- SrSnO2 (P4mm): DFT-PBE hole conductivity effective mass (directional harmonic mean) 0.632 mₑ
- GaAlP₂ (P4̄m2): DFT-PBEsol hole conductivity effective mass (directional harmonic mean) 0.270 mₑ, isotropic shear modulus μ (Hill approximation) 49.18 GPa, Hill-averaged Young's modulus 123.9 GPa, single-crystal elastic constant C11 161.0 GPa, single-crystal elastic constant C12 33.72 GPa
- BaCaZr₂O₆ (I4̄2m), on the lattice of BaSrZr2O6: DFT (r2SCAN) (remark: doubtful) hole conductivity effective mass (directional harmonic mean) 1.450 mₑ
- LaLuAl₂O₆ (I4̄2m), +3% biaxial strain in the (001) plane, other dimensions held: DFT-PBE (remark: doubtful) hole conductivity effective mass (directional harmonic mean) 1.292 mₑ
- cubic CdTe, at 2 GPa: DFT-PBEsol hole conductivity effective mass (directional harmonic mean) 0.150 mₑ; vs experiment: CdTe (zincblende, F-43m) at ambient pressure: hole mass = 0.66 m_e
- demicheleite-(Cl) (BiSCl), at 3 GPa: DFT (LDA) hole conductivity effective mass (directional harmonic mean) 0.598 mₑ
- Sb₂Te₃ (Pnma), +1% biaxial strain in the (100) plane: DFT (LDA) (remark: doubtful) hole conductivity effective mass (directional harmonic mean) 0.236 mₑ; vs experiment: unstrained Sb2Te3 (R-3m): hole mass = 0.34 m_e (300 K)
- Ga3P2As (Imm2), +1.2% uniaxial strain along [001]: DFT (r2SCAN) hole conductivity effective mass (directional harmonic mean) 0.190 mₑ, E_strained − E_unstrained 0.917 meV atom⁻¹, uniaxial normal stress (compression negative) 1.196 GPa
- SnGeN2 (Ima2), +0.5% biaxial strain in the (001) plane: DFT-PBEsol hole conductivity effective mass (directional harmonic mean) 0.558 mₑ, E_strained − E_unstrained 0.338 meV atom⁻¹, average in-plane stress (σ_xx + σ_yy)/2 (tensile > 0) 1.173 GPa
- MoO₃, free-standing 2D crystal, +1.5% biaxial strain in its plane: DFT-PBE hole conductivity effective mass (directional harmonic mean) 1.293 mₑ, E_strained − E_unstrained 3.235 meV atom⁻¹, average in-plane stress (tensile positive) 1.853 N/m
- ZnSnO₂ (P4/nmm), at 16 GPa: rev-vdW-DF2 (remark: doubtful: the gap is so narrow that the bands may be inverted) hole conductivity effective mass (directional harmonic mean) 1.207 mₑ
- Mg4Cl5F3 (P-43m): DFT-PBEsol (remark: doubtful) hole conductivity effective mass (directional harmonic mean) 0.767 mₑ
- NaBiO2 (R-3m): DFT (LDA) hole conductivity effective mass (directional harmonic mean) 2.563 mₑ
- MgZnW₂O₈ (P2), -2.4% uniaxial strain along [001]: DFT-PBE hole conductivity effective mass (directional harmonic mean) 2.213 mₑ
- Ga₃AlO₆ (Cm), +1% biaxial strain in the (100) plane: RPBE hole conductivity effective mass (directional harmonic mean) 3.584 mₑ
- Li₂PbWO₆ (P4/m): DFT-PBEsol (remark: doubtful: the gap is so narrow that the bands may be inverted) hole conductivity effective mass (directional harmonic mean) 1.704 mₑ
- GeSiO₄ (I4₁md): DFT-PBEsol hole conductivity effective mass (directional harmonic mean) 1.260 mₑ
- Ba₂BiNbO₆ (Pmm2): MS2 (remark: doubtful) hole conductivity effective mass (directional harmonic mean) 0.976 mₑ
- BeZnSi2P4 (I-4), at 4 GPa: DFT-PBE hole conductivity effective mass (directional harmonic mean) 0.297 mₑ
- Ge₃SiO₈ (P2/m), +0.8% biaxial strain in the (010) plane: PW91 hole conductivity effective mass (directional harmonic mean) 1.332 mₑ
- Sr₂AlSbO₆ (Fm3̄m): DFT (r2SCAN) (remark: doubtful) hole conductivity effective mass (directional harmonic mean) 0.955 mₑ
- LaYScAlO6 (R3), +2.4% biaxial strain in the (10-10) plane, other dimensions held: DFT-PBE (remark: doubtful) hole conductivity effective mass (directional harmonic mean) 1.817 mₑ
- 27R-SiC, +3% biaxial strain in the (0001) plane, other dimensions held: LAK hole conductivity effective mass (directional harmonic mean) 0.504 mₑ; vs experiment: unstrained SiC (alpha, wurtzite, P63mc): hole mass = 1 m_e (300 K)
- CaZnO2 (R-3m): LAK hole conductivity effective mass (directional harmonic mean) 0.929 mₑ, ΔE (vs. I41/amd phase) 23.20 meV atom⁻¹